Simulation summary

At the HSE06 level, Lu2AsBi (P4/nmm) shows a calculated band gap E_g of 0.00 eV.

At the HSE06 level, PtNi7 (P-6m2, hexagonal) (uniaxial strain ε = +0.5% along [11-20]) (remark: doubtful: the cell isn't fully relaxed) shows a calculated band gap E_g of 0.00 eV.